Task: estimate the PBE+D3 result for a (11-20)-oriented surface of ordered Cd0.5Zn0.5Te in P3m1 (4.5-Å-thick slab).
Answer: IP 5.55 eV

Q: What does GGA-PBE give for a neutral silver antisite on the chromium site in AgCrSe2 in R3m (biaxial ε_∥ = +1% on (0001), 28 atoms/cell)?
A: The average nearest-neighbor outward relaxation at the defect site is 0.171 Å and the maximum displacement of a host atom from its unrelaxed position is 0.800 Å.